First-principles data

NH4RbCd2F6 (Pmn21); r2SCAN+rVV10; mean atomic volume 11.9 Å^3/atom
BaO2 (Pa-3), (302) surface; r2SCAN+rVV10 (remark: perhaps lowered by a distortion); surface energy σ 0.36 J/m2
Na2LuBiTe4 (P2/c), (100) surface; r2SCAN+rVV10; surface energy σ 0.45 J/m2
rhombohedral Cs4NbSbS3 (R3m); r2SCAN+rVV10; compression modulus 15 GPa
realgar (As4S4) (P21/c); r2SCAN, over all directions; average electron effective mass 0.97 m₀
cubic tin monoxide (SnO) (P213); a learned potential, on slabs that it relaxed and DFT didn't; ⟨γ⟩_Wulff (MLIP-relaxed slabs, not DFT-relaxed) 0.58 J/m2; fractional contribution of the dominant facet family to the Wulff surface area, using MLFF-relaxed rather than DFT-relaxed slabs 36 %; equilibrium morphology flatness from MLFF-optimised slabs without DFT re-optimisation 1; elongation of the Wulff polyhedron based on surface slabs relaxed by a machine-learned force field instead of DFT 1; Wulff shape sphericity (MLIP-relaxed slabs, no DFT relaxation) 0.97
Er6MgGe2S14 (P3); r2SCAN; compression modulus 68 GPa
Sr3PtSe2 (Cmcm); r2SCAN+rVV10; mean atomic volume 29.1 Å^3/atom